The recoil ejection of Hf from the surface of hydroxylated monoclinic HfO2(-111), with 2.3 terminal OH and 2.3 bridging OH per nm², then modified (OH replaced by F: 3.1 per nm²) (kick along the outward normal to the Hf atom, which has 6 Hf-O and 1 Hf-F bonds to the surface and lies 2.01 Å below the highest atom, 1.31 nm² cell at 0 K) was studied in r2SCAN molecular dynamics (remark: not checked against measurements), where its estimated outward translational kinetic energy of emitted HfFO(OH) far from the surface, given a recoil of 24.01 eV equals 1.16 eV, its estimated outward translational kinetic energy of emitted HfFO(OH) far from the surface, given a recoil of 26.12 eV equals 3.71 eV and its estimated outward translational kinetic energy of emitted HfFO(OH) far from the surface, given a recoil of 36 eV equals 10.64 eV.